When Ta(NH2) on N-terminated ε-TaN(10-11) is calculated with rev-vdW-DF2, the net Bader charge of the adsorbate is 0.68 e, the ΔΦ upon adsorption (1 adsorbate per 1.12 nm²) is -0.58 eV and the wavenumber of the stiffest harmonic adsorbate mode is 3434 cm-1.
When aqueous-phase [VO2(C3H4O4)(H2O)3]+ (distorted octahedral, singlet, ligand bound by 1 carboxyl O, protonated at carboxyl O ×2; ligand, in any protonation state: malonate) is calculated with ωB97M-V/SMD//B3LYP-D4 with no outer waters, the intrinsic atomic orbital (IAO) charge of the V atom is 1.40 e, the intrinsic atomic orbital charge on the malonate ligand is 0.17 e, the mean q_IAO per H₂O ligand is 0.18 e, the average IAO charge per oxo ligand is -0.55 e and the IAO charge on the most positive H is 0.448 e.
We ran r2SCAN+rVV10 on a free-standing (111) film of 5 cation layers cut from non-polar orthorhombic (Pbcn) HfO2 (indexed on a 4.9 × 5.7 × 5.2 Å cell, at -1.5% biaxial strain, bare) (remark: not checked against measurements) and found that its energy of the corresponding bulk at the same strain with respect to unstrained monoclinic (P21/c) bulk is 137.4 meV per cation.
When the gas-phase dissociation SnMe(NH2)2⁻ → Sn(NH2)2 + CH3⁻ is calculated with ωB97M-V//ωB97X-D3(BJ) (remark: not checked against measurements), the energy of dissociation at 0 K is 2.61 eV.